Compound	Space group	Method	Volume-normalised absorption cross-section of a small spherical particle in water over 400–700 nm [μm²/μm³]	Volume-normalised absorption cross-section of a small spherical particle in water over 700–1350 nm [μm²/μm³]
Y2FeAuC	P4/mmm, No. 123	DFT-r2SCAN	19	8.5
CaCu5P2	Immm, No. 71	DFT-r2SCAN	16	12
Ca2Pd3Ag	P63/mmc, No. 194	DFT-r2SCAN	20	6.3
AgGa6Al2	P-6m2	DFT-r2SCAN	1.9	0.59
La2Cu15Zn2	R-3m, No. 166	DFT-r2SCAN	21	2.8
Rh6CuGa5	Cmmm, No. 65	DFT-r2SCAN	15	6.0
MnCr2AsO8	Cmmm, No. 65	r2SCAN+U	4.4	4.7
LaCu3Ga2	Cmmm, No. 65	DFT-r2SCAN	19	5.5
La2Cu3	Cmce, No. 64	DFT-r2SCAN	21	3.9
MgGa4Al	P6/mmm, No. 191	DFT-r2SCAN	3.9	0.60
Mg2Pt8Sb	P4/mmm, No. 123	DFT-r2SCAN	12	2.9
SrNiSn2	Cmcm, No. 63	DFT-r2SCAN	18	9.1